Calculated properties

With MS-PBEl, we obtain for Fe2PtRe in C2/m, #12 (remark: not the ground state) a D(E) averaged from about 0.4 eV below to about 0.4 eV above EF of 0.908 states/eV per atom, a near-EF spin polarization of -6.54 % and a largest single-site spin moment (m_max) of 1.773 Bohr magnetons.
Calculations on the point defect Mo_Ta in L12 Co3Ta (1 out of 8) with SCAN+rVV10 yield a D(E) averaged from about 0.4 eV below to about 0.4 eV above EF of 0.740 states/eV per atom.
Calculations on Co5Pd in P-3m1, #164 with DFT-LDA yield a D(E) averaged from about 0.4 eV below to about 0.4 eV above EF of 1.108 states/eV per atom, a near-EF spin polarization of -34.57 % and a largest single-site spin moment (m_max) of 1.708 Bohr magnetons.
Calculations on Mg7PSc7Se13 in R3, #146 with GGA-PBEsol yield a D(E) averaged from about 0.4 eV below to about 0.4 eV above EF of 0.501 states/eV per atom.